Calculated properties

Calculations on Mo((CH3)3CN)2(C2H4)Cl adsorbed on Mo(110) with r2SCAN+rVV10//rev-vdW-DF2 (remark: the same calculation in rev-vdW-DF2 missed its lab check; some starts fell apart, so it may be short-lived) yield an energy of formation from Mo(s), CH4(g), NH3(g), HCl(g) and H2(g) of 3.10 eV.